Computed values

bare Au(111) following chlorine adsorption, 6.9 × 10¹⁴ cm⁻² Cl added, reaction Cl(g) → Cl(surface), surface unit cell of 0.87 nm² | rev-vdW-DF2//r2SCAN+rVV10 (remark: r2SCAN+rVV10 missed its lab check; a rebuilt layer, which a real surface needn't reach) | mean reaction energy (from zero up to this coverage) -2.40 eV
a Ga vacancy near the interface of SiO2 on the polar faces of Al0.25Ga0.75N, 1.2 Å into the Al0.25Ga0.75N from interface 2, the N face, (000-1), of Al0.25Ga0.75N against SiO2, at a site bonded to 4 N, Fermi level at the VBM of Al0.25Ga0.75N, against α-Ga | HISS (remark: one site in one model; the defect moves or rebonds away from this site; a hybrid's energy for a metal is a doubtful reference; not checked against measurements) | formation energy (charge -1) 8.60 eV | formation energy (charge -2) 10.87 eV
baddeleyite (ZrO2), pair made of a strontium-on-zirconium substitution and a carbon-on-oxygen substitution, charge 0, on the O site with 3 Zr at 2.05 to 2.16 Å, atom: C with 2 O at 1.46 to 1.57 Å, 3 Zr at 2.18 to 2.45 Å and 1 Sr at 2.76 Å, part of the defect | r²SCAN | Bader charge of C (ground state) -0.10 e
HBr adsorbed on bare Ge(111), with adatoms and rest atoms (2×2), coverage 0.60 per nm², intact | HSE06-D3//r2SCAN+rVV10 (remark: the same calculation in r2SCAN+rVV10 missed its lab check; at best metastable, as a reacted form is lower in r2SCAN+rVV10) | adsorption energy (negative if bound) -0.42 eV
R3m InGaZnO4 with Ge substituted for 4% of the In atoms (4.9×10²⁰ cm⁻³), Ga and Zn ordered into separate layers, periodic impurities in the neutral charge state, lattice vectors from r2SCAN before doping, SOC off | r²SCAN (remark: the same calculation in HSE06 missed its lab check) | calculated change in the band gap on doping (between the host-like band edges) -0.067 eV
gaseous Al(acac)2, name: bis(acetylacetonato)aluminium | binary-encounter-Bethe (BEB) theory on Hartree-Fock orbitals with an ωB97M-V threshold (remark: this method missed its lab check) | peak total electron-impact ionization cross section 30.1 Å²
(101) surface of α-cristobalite SiO2 with 4.9 Q³ silanols per nm², reaction O-InMe(dmp)* + NH3 → O-In(NH2)(dmp)* + CH4 (co-reactant's ligand exchange; following O-H* + InMe2(dmp) → O-InMe(dmp)* + CH4; the grafted In is bonded to one O of the surface; dmp = 3-dimethylaminopropyl), 1.63 nm² surface cell | transition-state theory on HSE06-D3(BJ)//r2SCAN+rVV10 with a ωB97M-V cluster correction (remark: r2SCAN+rVV10 missed its lab check on barriers; a higher saddle may lie on the way) | log10 of the rate of crossing the barrier in s⁻¹ (from the gas at 1 Torr, per free site, 100 °C) -8.0 | log10 of the rate of crossing the barrier in s⁻¹ (from the gas at 1 Torr, per free site, 200 °C) -5.9 | log10 of the rate of crossing the barrier in s⁻¹ (from the gas at 1 Torr, per free site, 300 °C) -4.5 | log10 of the rate of crossing the barrier in s⁻¹ (from the gas at 1 Torr, per free site, 400 °C) -3.5 | log10 of the rate constant of crossing the barrier in s⁻¹ (from the adsorbed state, 100 °C) -5.4 | log10 of the rate constant of crossing the barrier in s⁻¹ (from the adsorbed state, 200 °C) -1.7
zinc blende InP, pair made of a vacancy on the indium sublattice and a sulfur-on-phosphorus substitution, charge -2, atom: P with 3 In at 2.52 to 2.53 Å, 2.2 Å from the defect | PBEsol ΔSCF on r2SCAN geometries (remark: such values missed their lab check, which had only other elements; one k-point can split like atoms by about 0.3 eV) | core-level P 2p binding-energy shift (relative to the perfect crystal) -0.93 eV